Task: estimate the DFT-PBE result for CaSrSn2O6 (I-42m).
Answer: electron band mass 0.29 m₀

Q: What does DFT-r2SCAN give for Mg2CdCaS4 (Cm)?
A: The electron band mass is 0.28 m₀.

Q: What does DFT-PBE give for CrMoO6 (Amm2) (at 6 GPa) (remark: doubtful)?
A: The electron band mass is 0.84 m₀.

Task: estimate the revPBE result for WMoO6 (Pm) (remark: doubtful).
Answer: electron band mass 0.84 m₀

Q: What does DFT-r2SCAN give for GaAl3N4 (Cm) (-0.5% biaxial strain in the (001) plane)?
A: The electron band mass is 0.29 m₀.

Task: estimate the DFT-PBE result for La2PbSnO6 (R-3).
Answer: electron band mass 1.10 m₀

Task: estimate the DFT (LDA) result for IF3 (Cmc21).
Answer: electron band mass 2.95 m₀

Q: What does DFT (LDA) give for B1 lithium chloride (remark: doubtful)?
A: The electron band mass is 0.42 m₀.

Task: estimate the DFT-r2SCAN result for Ga2AlN3 (I-4m2).
Answer: electron band mass 0.22 m₀

Task: estimate the TPSS result for Sn4SSe7 (Pm) (remark: doubtful).
Answer: electron band mass 0.32 m₀

Task: estimate the GLLB-SC result for SnF2Br2 (Cmmm) (-1.2% biaxial strain in the (010) plane).
Answer: electron band mass 0.46 m₀

Task: estimate the DFT-PBE result for sodium metagermanate (Cmc21) (+2.25% biaxial strain in the (001) plane, other dimensions held).
Answer: electron band mass 0.43 m₀

Q: What does RPBE give for Li6SbBi (R-3m)?
A: The electron band mass is 0.34 m₀.

Q: What does DFT-PBE give for Ga2AlP2As (P3m1)?
A: The electron band mass is 0.10 m₀.

Task: estimate the rSCAN result for Ga2AlAs3 (Imm2).
Answer: electron band mass 0.08 m₀

Q: What does mBJ give for Mn2SSe (C2/m) (+1.6% uniaxial strain along [001]) (remark: doubtful)?
A: The electron band mass is 1.60 m₀.

Q: What does DFT-PBEsol give for HgZnS2 (Cm) (+1.6% biaxial strain in the (001) plane, other dimensions held)?
A: The electron band mass is 0.05 m₀.

Q: What does DFT-PBE give for Pb2ZrSnO6 (P4/mmm)?
A: The electron band mass is 0.30 m₀.

Q: What does DFT (LDA) give for SnSi3O8 (C2) (at 6 GPa)?
A: The electron band mass is 0.52 m₀.

Task: estimate the PBE+D3 result for ilmenite sodium metabismuthate (R-3) (+3.6% shear strain between [11-20] and [1-100]).
Answer: electron band mass 0.35 m₀

Q: What does mBJ give for CdAlGaS4 (I-4)?
A: The electron band mass is 0.32 m₀.

Q: What does GFN1-xTB (tight binding) give for TiSi6C7 (R3m) (-0.75% biaxial strain in the (0001) plane)?
A: The electron band mass is 1.71 m₀.

Q: What does DFT-PBE give for cubic BaCl2 (Fm-3m)?
A: The electron band mass is 0.40 m₀.

Task: estimate the PW91 result for SrPbHf2S6 (Amm2).
Answer: electron band mass 0.41 m₀

Q: What does DFT-PBE give for Ga4SeS3 (P3m1) (-0.75% biaxial strain in the (0001) plane) (remark: doubtful)?
A: The electron band mass is 0.57 m₀.

Task: estimate the DFT-PBE result for LuY2O4Cl (P4/mmm).
Answer: electron band mass 0.52 m₀

Q: What does DFT-r2SCAN give for Y3Sc2Al2N7 (R3m)?
A: The electron band mass is 0.32 m₀.

Task: estimate the DFT (LDA) result for a two-dimensional (2D) nanosheet of moly disulfide (+0.5% uniaxial strain along a shortest lattice vector).
Answer: electron band mass 0.45 m₀

Task: estimate the DFT-r2SCAN result for TaIrO4 (P21/c) (at 10 GPa).
Answer: electron band mass 0.84 m₀

Q: What does DFT-PBE give for Mg3GeO4 (Cmmm)?
A: The electron band mass is 0.57 m₀.

Q: What does DFT-PBE give for InAlN2 (Pmn21) (+1.5% biaxial strain in the (001) plane)?
A: The electron band mass is 0.16 m₀.

Task: estimate the SCAN result for a two-dimensional (2D) nanosheet of In4Se3S.
Answer: electron band mass 0.21 m₀